Computed values

monoclinic InGa₃AlP₄Sb (Pm, no. 6) by MS0 (remark: doubtful: it includes the strain energy of another functional's geometry) -> mixing energy relative to In₄AlP₄Sb and Ga₄AlP₄Sb in the R3m structure 0.116 meV atom⁻¹
monoclinic In₇GaAl₂P₈Sb₂ (Pm, no. 6) by MS0 (remark: doubtful: it includes the strain energy of another functional's geometry) -> mixing energy relative to In₄AlP₄Sb and Ga₄AlP₄Sb in the R3m structure 9.176 meV atom⁻¹